DFT results

1. TaIr in Cmcm, spin-orbit: if heavy: the bands' velocities (r2SCAN, with PBEsol's spin-orbit correction) plasma energy in r2SCAN 3.71 eV
2. Al₅ZrHfSi in Imm2, orthorhombic: the bands' velocities (r2SCAN, with PBEsol's spin-orbit correction) plasma energy in r2SCAN 4.61 eV
3. Tb3Pd4As4 in Immm: r²SCAN plasma energy in r2SCAN 2.78 eV, resistivity at 300 K of a square wire 8 nm wide in r2SCAN 77.7 μΩ cm, phonon-limited resistivity at 77 K by Ziman's formula in r2SCAN 17.22 μΩ cm, Drude lifetime of the electrons at 300 K in r2SCAN 7.7 fs, rise of the phonon-limited resistivity with temperature at 300 K in r2SCAN 0.344 % per K, ratio of the highest to the lowest resistivity by direction in r2SCAN 2.98
4. Mg2Ti3WN6 in R3m, spin-orbit: if heavy: the bands' velocities (r2SCAN, with PBEsol's spin-orbit correction) plasma energy in r2SCAN 2.79 eV
5. Ga₄Sm₉ in I4/m, tetragonal: r²SCAN plasma energy in r2SCAN 1.84 eV, resistivity at 300 K of a square wire 8 nm wide in r2SCAN 215.4 μΩ cm, phonon-limited resistivity at 77 K by Ziman's formula in r2SCAN 48.44 μΩ cm, Drude lifetime of the electrons at 300 K in r2SCAN 6.5 fs, rise of the phonon-limited resistivity with temperature at 300 K in r2SCAN 0.342 % per K, ratio of the highest to the lowest resistivity by direction 1.89
6. Pd₃NiSi₄ in P2₁/m, monoclinic: r²SCAN plasma energy in r2SCAN 5.08 eV, resistivity at 300 K of a square wire 8 nm wide in r2SCAN 21.3 μΩ cm, phonon-limited resistivity at 77 K by Ziman's formula in r2SCAN 2.52 μΩ cm, Drude lifetime of the electrons at 300 K in r2SCAN 11.4 fs, rise of the phonon-limited resistivity with temperature at 300 K in r2SCAN 0.370 % per K, ratio of the highest to the lowest resistivity by direction in r2SCAN 1.44
7. Ni₂ThSi₂ in I4/mmm, tetragonal, spin-orbit: if heavy: the bands' velocities (r2SCAN, with PBEsol's spin-orbit correction) plasma energy in r2SCAN 4.73 eV
8. Na5Ca2N in P-3m1: r²SCAN plasma energy in r2SCAN 4.56 eV, resistivity at 300 K of a square wire 8 nm wide in r2SCAN 14.1 μΩ cm, phonon-limited resistivity at 77 K by Ziman's formula in r2SCAN 0.94 μΩ cm, Drude lifetime of the electrons at 300 K in r2SCAN 45.0 fs, rise of the phonon-limited resistivity with temperature at 300 K in r2SCAN 0.358 % per K, ratio of the highest to the lowest resistivity by direction in r2SCAN 32.71
9. InAc₄Te₃ in Pm3̄m, cubic: the bands' velocities (r2SCAN, with PBEsol's spin-orbit correction) plasma energy in r2SCAN 2.66 eV
10. Ti6CN5 in C2/m: r²SCAN plasma energy in r2SCAN 5.37 eV, resistivity at 300 K of a square wire 8 nm wide in r2SCAN 31.0 μΩ cm, phonon-limited resistivity at 77 K by Ziman's formula in r2SCAN 1.16 μΩ cm, Drude lifetime of the electrons at 300 K 8.5 fs, rise of the phonon-limited resistivity with temperature at 300 K in r2SCAN 0.464 % per K, ratio of the highest to the lowest resistivity by direction in r2SCAN 1.60
11. ThB₂C in R3̄m, rhombohedral, spin-orbit: if heavy: the bands' velocities (r2SCAN, with PBEsol's spin-orbit correction) plasma energy in r2SCAN 3.93 eV
12. Bi₃Pt in Im3̄, cubic: the bands' velocities (r2SCAN, with PBEsol's spin-orbit correction) plasma energy in r2SCAN 2.29 eV
13. In₄As₃Te in I4̄2m, tetragonal: the bands' velocities (r2SCAN, with PBEsol's spin-orbit correction) plasma energy in r2SCAN 3.51 eV
14. Pt2Al in Fm-3m, spin-orbit: if heavy: the bands' velocities (r2SCAN, with PBEsol's spin-orbit correction) plasma energy in r2SCAN 7.40 eV
15. Li4Mg2GaAl in R3m: r²SCAN plasma energy in r2SCAN 5.42 eV, resistivity at 300 K of a square wire 8 nm wide in r2SCAN 28.1 μΩ cm, phonon-limited resistivity at 77 K by Ziman's formula in r2SCAN 1.81 μΩ cm, Drude lifetime of the electrons at 300 K in r2SCAN 13.9 fs, rise of the phonon-limited resistivity with temperature at 300 K in r2SCAN 0.376 % per K, ratio of the highest to the lowest resistivity by direction in r2SCAN 1.19
16. Ir₈MgSc₄Lu₃ in P4/mmm, tetragonal: r²SCAN plasma energy in r2SCAN 4.64 eV, resistivity at 300 K of a square wire 8 nm wide in r2SCAN 15.5 μΩ cm, phonon-limited resistivity at 77 K by Ziman's formula in r2SCAN 0.49 μΩ cm, Drude lifetime of the electrons at 300 K 82.2 fs, rise of the phonon-limited resistivity with temperature at 300 K in r2SCAN 0.358 % per K, ratio of the highest to the lowest resistivity by direction in r2SCAN 1.10